## Co4Pd2PtMn2 (C2/m)
GGA-PBEsol results
mean distance from Pd to its 12 nearest neighbours: 2.650 Å
mean distance from Pt to its 12 nearest neighbours: 2.620 Å

## NiPd3Cu8Si4 (Immm)
r2SCAN meta-GGA results
mean distance from Pd to its 12 nearest neighbours: 2.613 Å

## orthorhombic Pt₇PdW₂Mo₂ (Pmm2, No. 25)
r2SCAN meta-GGA results
mean distance from Pd to its 12 nearest neighbours: 2.773 Å

## Ni4Pd2InSn (Amm2)
r2SCAN meta-GGA results
mean distance from Pd to its 12 nearest neighbours: 2.696 Å

## orthorhombic PdCu₂Ag₂ (Amm2, No. 38)
r2SCAN meta-GGA results
mean distance from Pd to its 12 nearest neighbours: 2.745 Å